formula  symmetry  case  functional  remark  result
pair of neutral B and Au atoms in vacuum  -  lowest-lying state found, measured from the free-atom dissociation limit  scalar-relativistic CCSD(T)  not checked against measurements  interatomic potential at 0.5 Å 632.7 eV; interatomic potential at 0.6 Å 361.9 eV; interatomic potential at 0.7 Å 212.1 eV; interatomic potential at 0.8 Å 123.3 eV; interatomic potential at 0.9 Å 72.11 eV; interatomic potential at 1 Å 42.19 eV
baddeleyite-type HfO2  -  Hf-site P (P_Hf), charge +1, C1 symmetry, local vibrational mode: the 2nd highest of 4  r2SCAN meta-GGA  -  proportion of the vibrational mode's kinetic energy localised on the phosphorus of the defect 0.34; fraction of the mode's kinetic energy on an O atom 1.56 Å from the defect's P (larger fraction of 2 such atoms) 0.34; mode kinetic energy fraction on O at 1.53 Å from the defect's P 0.17; fractional contribution to the mode's kinetic energy from the smaller contributor of 2 oxygen atoms 1.56 Å from the defect's phosphorus 0.10
reaction of adsorbed Al(C2H5) with adsorbed H to give adsorbed Al and adsorbed C2H6 on the Al/Ir-terminated (110) surface of IrAl  -  -  rev-vdW-DF2  -  Al–C distance in the transition state, breaking bond 2.16 Å; C···H distance in the TS geometry (bond making) 1.43 Å; abs(ν_imag) at the TS, rigid slab 1311 cm-1; q_ads(TS), net Bader charge 1.28 e; zero-point energy correction to the forward activation energy -0.03 eV
otherwise H-covered Si(001)-2×1  -  reaction PH3(g) → PH2* + H* (dissociative adsorption; PH2 goes to the Si atom and H to the Ge atom) at the two atoms of one dimer (bare Si and bare Ge), 2.36 nm² cell  transition-state theory on ωB97M-V//r2SCAN+rVV10  r2SCAN+rVV10 missed its lab check on barriers  log₁₀ of the rate of crossing the barrier from the gas, per free site, in s⁻¹, at p = 1 Torr and T = 400 °C 3.1; log₁₀ of the rate of crossing the barrier from the gas, per free site, in s⁻¹, at p = 1 Torr and T = 600 °C 3.0; log₁₀ of the rate of crossing the barrier from the gas, per free site, in s⁻¹, at p = 1 Torr and T = 800 °C 2.9; log₁₀ of the rate of crossing the barrier from the gas, per free site, in s⁻¹, at p = 1 Torr and T = 1000 °C 2.9; log₁₀ of the first-order rate constant for reaction from the adsorbed state, in s⁻¹, at 400 °C 5.6; log₁₀ of the first-order rate constant for reaction from the adsorbed state, in s⁻¹, at 600 °C 7.2
gaseous WO2F2  -  10 Pa in N2 diluent (100 Pa)  unimolecular rate theory on r2SCAN-D4//PBE0-D3(BJ)  the same calculation in ωB97M-V missed its lab check on main-group rates  decadic logarithm of the maximum total rate coefficient for single-step unimolecular decomposition in s⁻¹ at 100 °C -65.2; decadic logarithm of the maximum total rate coefficient for single-step unimolecular decomposition in s⁻¹ at 200 °C -47.9; decadic logarithm of the maximum total rate coefficient for single-step unimolecular decomposition in s⁻¹ at 300 °C -36.8; decadic logarithm of the maximum total rate coefficient for single-step unimolecular decomposition in s⁻¹ at 400 °C -29.1
Σ39 (752)[-111] symmetric tilt grain boundary in bcc W  -  -  DFT (PBEsol)  not checked against measurements  work of separation per unit area 5.04 J/m^2
5-atom Ir cluster on the bare NiAl(110) surface  -  lowest-energy isomer identified, without surface reaction  r2SCAN+rVV10  this method missed its lab check; a larger cell may hold a lower, longer shape; rests on an intact structure that is metastable against reacting with the surface  energy released per atom when isolated adatoms aggregate into the cluster (positive if exothermic) 0.57 eV; reaction energy for cluster(N) → cluster(N−1) + isolated adatom, all adsorbed 0.84 eV; energy per metal atom referenced to the bulk phase of the metal 1.31 eV; per-atom atomisation energy of the adsorbed cluster into gas-phase atoms, leaving the clean slab 6.26 eV; E_3 + E_2 − E_N (adsorbed clusters, N the total number of atoms) 1.00 eV
gas-phase reaction CrCp2 + HF → CrCpF + CpH  -  -  ωB97M(2)//PBE0-D3(BJ)  not checked against measurements; far from the other functionals; a ground state's spin is unsure  reaction enthalpy at 298 K 110.9 kJ/mol
the reaction CH2CHCCH* → CHCHCCH* + H* on Mo(110)  -  -  RPBE//rev-vdW-DF2  not checked against measurements  reaction energy with each species adsorbed separately -0.28 eV
the gas-phase reaction Sn(OtBu)4 → Sn(OH)(OtBu)3 + Me2C=CH2  -  -  transition-state theory on r2SCAN-D4//PBE0-D3(BJ)  not checked against measurements  log10(k∞/s⁻¹) at 200 °C -9.0; log10(k∞/s⁻¹) at 300 °C -4.9; log10(k∞/s⁻¹) at 400 °C -1.9
pair of neutral Sn and Sb atoms in vacuum  -  lowest-lying state found, measured from the free-atom dissociation limit  scalar-relativistic PBE0  not checked against measurements  interatomic potential at 1.4 Å 50.94 eV; interatomic potential at 1.5 Å 33.30 eV; interatomic potential at 1.6 Å 21.50 eV; interatomic potential at 1.8 Å 8.006 eV; interatomic potential at 2 Å 1.719 eV; interatomic potential at 2.2 Å -1.009 eV
phenol adsorbed on amorphous SiO2 with 4.1 OH per nm²  -  coverage 0.69 per nm², intact  r2SCAN+rVV10  one small patch, and a learned potential made the glass; the surface is metastable, as it has a lower form  E_def(surface) 0.09 eV; E_def(adsorbate) 0.02 eV; adsorbate-surface interaction energy E_int at the adsorbed geometry -1.23 eV; nonlocal dispersion contribution to the adsorption energy -0.46 eV
H interstitial at the Σ3 (111)[1-10] symmetric tilt grain boundary of CsCl-type RuAl  -  segregant areal density 6.49 nm^-2  LAK + Landauer transport  the same calculation in r2SCAN missed its lab check on pure metals' clean boundaries; may not be converged  added area-specific resistance vs. the undoped boundary 0.24 fΩ m²; RA product 1.77 fΩ m²; mean electron reflection probability 71.0 %; ballistic Landauer conductance per unit area 0.4021 ×10¹⁵ S/m²
pair of neutral F and Rb atoms in vacuum  -  lowest-lying state found, measured from the free-atom dissociation limit  scalar-relativistic LDA  not checked against measurements  interatomic potential at 1.6 Å -1.522 eV; interatomic potential at 1.8 Å -4.455 eV
*SiHF2 → *SiF2 + *H over Ru(0001)  -  -  RPBE//rev-vdW-DF2  not checked against measurements  reaction energy with each species adsorbed separately -0.05 eV
gas-phase dissociative ionization e⁻ + MnMe → Mn + CH3⁺ + 2 e⁻  -  -  B2GP-PLYP-D3(BJ)//ωB97X-D3(BJ)  not checked against measurements; a ground state's spin is unsure  thermodynamic threshold energy at 0 K 11.00 eV
the gas-phase dissociation AlH3(NCMe)⁻ → AlH2(NCMe)⁻ + H  -  NCMe: acetonitrile  ωB97M-V//ωB97X-D3(BJ)  not checked against measurements  0 K dissociation energy 3.19 eV
reaction Si2* → 2 Si* on Al-terminated θ-CuAl2(001)  -  -  harmonic transition-state theory on RPBE//rev-vdW-DF2  an earlier saddle may be higher; no saddle was found on the path  log10 k_f(200 °C) in s⁻¹ 11.3; log10 k_f(300 °C) in s⁻¹ 11.7; log10 k_f(400 °C) in s⁻¹ 12.0; 300 °C reverse rate constant per site at unit coverages, log10(k/s⁻¹) 6.3
the reaction SiIN(C(CH3)(NCH3))(CH3)* → Me-amd* + SiI* on Si-terminated IrSi(011) (axes b < a < c)  -  Me-amd: N,N'-dimethylacetamidinate  optB88-vdW//rev-vdW-DF2  not checked against measurements; an adsorbate has partly split  reaction energy with each species adsorbed separately 0.43 eV
gas-phase reaction SiMe3(NC4H8) + H2O → SiMe2(NC4H8)(OH) + CH4  -  NC4H8: pyrrolidino  transition-state theory on ωB97M(2)//PBE0-D3(BJ)  not checked against measurements; the barrier from the reactants' complex may be much higher  base-10 logarithm of the per-molecule reaction rate in s⁻¹ at 200 °C and p(co-reactant) = 100 Pa -19.3; base-10 logarithm of the per-molecule reaction rate in s⁻¹ at 300 °C and p(co-reactant) = 100 Pa -15.6; base-10 logarithm of the per-molecule reaction rate in s⁻¹ at 400 °C and p(co-reactant) = 100 Pa -13.0
an isolated pair of neutral Fe atoms  -  lowest electronic state found, spin-unrestricted  scalar-relativistic r2SCAN  -  mean-square total spin ⟨S²⟩ at a distance of 0.25 Å 2.01; mean-square total spin ⟨S²⟩ at a distance of 0.3 Å 2.00; mean-square total spin ⟨S²⟩ at a distance of 0.35 Å 2.01; mean-square total spin ⟨S²⟩ at a distance of 0.4 Å 2.01; mean-square total spin ⟨S²⟩ at a distance of 0.45 Å 0.00; mean-square total spin ⟨S²⟩ at a distance of 0.5 Å 0.00
AlN  P6_3mc, no. 186  knocked-on aluminum atom, wurtzite structure, bonded to 4 N, 192-atom cell at 0 K, kicked along [-0.7 1 -0.3 0.12], 50° from pointing at a bonded neighbour, on a line that passes 0.8 Å from the Al atom 3.0 Å ahead  r2SCAN molecular dynamics  -  highest kinetic energy reached by any atom except the primary knock-on atom after a recoil of 11.9 eV 3.0 eV; highest kinetic energy reached by any atom except the primary knock-on atom after a recoil of 14.3 eV 3.3 eV; highest kinetic energy reached by any atom except the primary knock-on atom after a recoil of 17.2 eV 3.6 eV; highest kinetic energy reached by any atom except the primary knock-on atom after a recoil of 20.6 eV 3.9 eV; highest kinetic energy reached by any atom except the primary knock-on atom after a recoil of 24.8 eV 4.0 eV; highest kinetic energy reached by any atom except the primary knock-on atom after a recoil of 29.7 eV 4.3 eV
HfZrO4  Pc, no. 7  Al–N complex (Al_Hf–N_O), ordered alloy, ground-state structure in each charge state  HSE06 hybrid DFT  the supercell may bias an open shell's anisotropy; not checked against measurements  change in defect formation energy at -1.5% volumetric strain under hydrostatic deformation, charge state +1, Fermi level at the VBM 27 meV; change in defect formation energy at +1.5% volumetric strain under hydrostatic deformation, charge state +1, Fermi level at the VBM -45 meV; change in defect formation energy at -2% biaxial strain in the (001) plane for charge state +1, with the Fermi level at the VBM -20 meV; change in defect formation energy at +2% biaxial strain in the (001) plane for charge state +1, with the Fermi level at the VBM -94 meV; ΔE_f (q = +1, E_F = E_VBM) at -1% strain under uniaxial stress along [100] -2 meV; ΔE_f (q = +1, E_F = E_VBM) at +1% strain under uniaxial stress along [100] -10 meV
gaseous Ti(OEt)  -  name: ethoxotitanium  ωB97M-V without VV10//ωB97X-D3(BJ)  not checked against measurements; a ground state's spin is unsure  isotropic static electronic polarizability 19.2 Å³